Calculated properties

1. 3R-WS2, 2D form, 2-layer stack: GLLB-SC calculated smallest direct gap 2.334 eV; vs measured: bulk WS2 (3R, R3m): smallest direct gap = 2.06 eV (77 K, A exciton transition energy, exciton binding not added)
2. diamond cubic Sn (110) surface, hydrogen-terminated film, 4.7 Å thick: GGA-PBE calculated smallest direct gap 1.393 eV; vs measured: bulk Sn (α (gray tin), Fd-3m): band gap = 0.0 eV (zero-gap)